First-principles data

Si(001)-2×1 with adsorbed H on all spectator sites, band of the antisymmetric Ge-H stretch of GeH2 bonded to Ge and Si (one mode per cell) at the reacting site after the step Ge2H6(g) → Ge2H5* + H* (at the two atoms of one dimer (bare Si and bare Si)), 2.4 nm² per periodic cell by PBEsol (remark: not checked against measurements; the product may have lower forms) -> infrared intensity per cell for polarization perpendicular to the surface 4.9 km/mol
α-cristobalite SiO2(101) with 4.9 single silanols per nm², band of the bend of CH bonded to two C and Ru (mixed with the C-C stretch of CH bonded to two C and Ru; the highest in wavenumber of 5 such; 2 modes per cell) at the reacting site before the step O-Ru(C5H5)* + H2O → O-Ru(OH)* + CpH (earlier: RuCp2 binds at O-H and loses Cp as CpH), 1.6 nm² cell by PBEsol (remark: not checked against measurements; rough, from few k-points) -> IR intensity per cell summed over both in-plane directions 2.9 km/mol
hydrogen-terminated germanium (100)-(2×1) with one hydrogen atom at each end of every dimer, band of the C-H stretch of CH3 bonded to N (the higher in wavenumber of 2 such; one mode per cell) at the reacting site after the step Ge-H* + Hf(NEtMe)4 → Ge-NEtMe* + HfH(NEtMe)3, 1.3 nm² per periodic cell by PBEsol (remark: not checked against measurements; the product may have lower forms; rough, from few k-points) -> IR intensity per cell summed over both in-plane directions 15 km/mol
bare anatase TiO2(101), band of the Mo-O stretch of O bonded to Mo and Ti (one mode per cell) at the reacting site before the step MoO2Cl* → MoO2* + Cl* (earlier: MoO2Cl2 dissociates at its bond to Cl), 1.2 nm² cell by rev-vdW-DF2 (remark: not checked against measurements) -> infrared intensity per cell for polarization perpendicular to the surface 37 km/mol
amorphous InGaZnO4 with 6.9 OH per nm², band of the O-H stretch of OH bonded to Ga and In (one mode per cell) at the reacting site before the step O-H* + ZnEt2 → O-ZnEt* + C2H6, 1.2 nm² cell by PBEsol (remark: not checked against measurements; one small patch, and a learned potential made the glass; rough, from few k-points) -> IR intensity per cell summed over both in-plane directions 16 km/mol
hexagonal La2O3(0001) hydroxylated to 10.0 OH groups per nm², band of the rock of CH3 bonded to Si (the higher in wavenumber of 2 such; 3 modes per cell) at the reacting site after the step O-H* + SiMe3(NMe2) → O-SiMe3* + HNMe2, 1.2 nm² per periodic cell by PBEsol (remark: not checked against measurements; one of several forms of this termination; the product may have lower forms) -> infrared intensity per cell for polarization perpendicular to the surface 2.7 km/mol
hydroxylated monoclinic HfO2(-111) slab carrying 2.3 bridging and 2.3 terminal OH groups per square nanometer, band of the antisymmetric C-F stretch of CF bonded to C and two F (the higher in wavenumber of 2 such; one mode per cell) at the reacting site after the step OH* + CF3COOH → O2CCF3* + H2O, 1.3 nm² per periodic cell by r2SCAN+rVV10 (remark: not checked against measurements; the product may have lower forms) -> infrared intensity per cell for polarization perpendicular to the surface 130 km/mol
pristine Ru(0001) slab, band of the bend of CH bonded to two C and Ru (mixed with the C-C stretch of CH bonded to two C and Ru; the 4th highest in wavenumber of 7 such; one mode per cell) at the reacting site after the step C5H5* → C5H4* + H* (earlier: Cp is adsorbed alone), 1.0 nm² per periodic cell by rev-vdW-DF2 (remark: not checked against measurements; the product may have lower forms) -> infrared intensity per cell for polarization perpendicular to the surface 0.0 km/mol
pristine Mo(110) slab, band of the symmetric Mo-C stretch of CH3 bonded to three Mo (mixed with the rock of CH3 bonded to three Mo; one mode per cell) at the reacting site after the step GaMe3 → GaMe2* + Me*, 1.1 nm² per periodic cell by PBEsol (remark: not checked against measurements; the product may have lower forms) -> infrared intensity per cell for polarization perpendicular to the surface 0.0 km/mol
bare Cu(111), band of the symmetric Si-C stretch of CH3 bonded to Si (one mode per cell) at the reacting site after the step SiMe3(NMe2) → SiMe3* + NMe2*, 0.9 nm² cell by rev-vdW-DF2 (remark: not checked against measurements; the product may have lower forms) -> infrared intensity per cell for polarization perpendicular to the surface 5.6 km/mol
pristine Ir(111) slab, band of the Ir-H stretch of IrH bonded to 9 Ir (one mode per cell) at the reacting site after the step H2O → OH* + H* (H2O dissociates at a bond to H), 1.0 nm² per periodic cell by r2SCAN+rVV10 (remark: not checked against measurements; the product may have lower forms) -> infrared intensity per cell for polarization perpendicular to the surface 4.5 km/mol
zinc-blende ZnS(110), with one H2S for each top Zn, a third of them split into SH and H, band of the S-H stretch of SH bonded to Zn (one mode per cell) at the reacting site before the step S-H* + HfCl4 → S-HfCl3* + HCl, 1.2 nm² cell by rev-vdW-DF2 (remark: not checked against measurements) -> infrared intensity per cell for polarization perpendicular to the surface 0.2 km/mol
hydroxylated MgO(111), with 13.1 bridging OH per nm², band of the bend of OH bonded to three Mg (mixed with the bend of OH bonded to Hf and three Mg; the 4th highest in wavenumber of 4 such; 6 modes per cell) at the reacting site after the step O-H* + Hf(NMe2)4 → O-Hf(NMe2)3* + HNMe2, 0.9 nm² per periodic cell by PBEsol (remark: not checked against measurements; the product may have lower forms; less sure, as it couples to atoms that were held; rough, from few k-points) -> IR intensity per cell summed over both in-plane directions 760 km/mol
adsorbate-free InAs(110), band of the Hf-Cl stretch of Cl bonded to Hf (the higher in wavenumber of 2 such; one mode per cell) at the reacting site after the step HfCl4 → HfCl3* + Cl*, 1.6 nm² per periodic cell by r2SCAN+rVV10 (remark: not checked against measurements; noisy force constants; the product may have lower forms) -> infrared intensity per cell for polarization perpendicular to the surface 28 km/mol
adsorbate-free GaN(10-10), band of the umbrella of CH3 bonded to Si (3 modes per cell) at the reacting site after the step SiMe3(NMe2) → SiMe3* + NMe2*, 1.0 nm² per periodic cell by r2SCAN+rVV10 (remark: not checked against measurements; the product may have lower forms) -> infrared intensity per cell for polarization perpendicular to the surface 23 km/mol
β-phase Si3N4 (0001) surface with areal densities of 6.0 NH2/nm² and 6.0 NH/nm², band of the symmetric Si-N stretch of NH bonded to two Si (mixed with the rock of SiH3 bonded to N; skeletal bend at SiH3 bonded to N; one mode per cell) at the reacting site after the step N-H* + SiH3(NiPr2) → N-SiH3* + HNiPr2, 1.5 nm² per periodic cell by PBEsol (remark: not checked against measurements; the product may have lower forms) -> infrared intensity per cell for polarization perpendicular to the surface 17 km/mol
hydroxylated α-Al2O3(0001) surface with 15.3 bridging OH groups per nm², band of the umbrella of CH3 bonded to Si (3 modes per cell) at the reacting site before the step O-SiMe3* + AlMe3 → O-AlMe2* + SiMe4 (earlier: SiMe3(NMe2) binds at O-H and loses NMe2 as HNMe2), 1.4 nm² per periodic cell by PBEsol (remark: not checked against measurements; rough, from few k-points) -> IR intensity per cell summed over both in-plane directions 100 km/mol
hydrogen-terminated Si0.5Ge0.5(100) (2×1 reconstruction, one hydrogen atom at each end of every dimer), band of the bend of GeH bonded to three Si (2 modes per cell) at the reacting site before the step Si-H* + Hf(NEtMe)4 → Si-Hf(NEtMe)3* + HNEtMe, 1.2 nm² per periodic cell by rev-vdW-DF2 (remark: not checked against measurements; one random arrangement of the alloy) -> infrared intensity per cell for polarization perpendicular to the surface 0.3 km/mol
bare Al(111), band of the rock of CH3 bonded to Si (mixed with the antisymmetric Si-C stretch of CH3 bonded to Si; the 2nd highest in wavenumber of 3 such; 2 modes per cell) at the reacting site before the step SiMe3* → SiMe2* + Me* (earlier: SiMe3(NMe2) dissociates at its bond to NMe2), 1.1 nm² cell by PBEsol (remark: not checked against measurements) -> infrared intensity per cell for polarization perpendicular to the surface 0.3 km/mol
AlN(10-10) slab with a single H adsorbed on every top-layer N and a single OH on every top-layer Al, band of the umbrella of CH3 bonded to Si (3 modes per cell) at the reacting site after the step O-H* + SiMe3(NMe2) → O-SiMe3* + HNMe2, 0.9 nm² per periodic cell by r2SCAN+rVV10 (remark: not checked against measurements; the product may have lower forms) -> infrared intensity per cell for polarization perpendicular to the surface 21 km/mol
hydroxyl-bearing (111) face of In2O3 (bixbyite structure) with 3.4 OH per nm² in bridging sites, band of the bend of OH bonded to three In (the lower in wavenumber of 2 such; one mode per cell) at the reacting site before the step O-H* + MoO2Cl2 → O-MoO2Cl* + HCl, 1.8 nm² per periodic cell by PBEsol (remark: not checked against measurements) -> infrared intensity per cell for polarization perpendicular to the surface 0.9 km/mol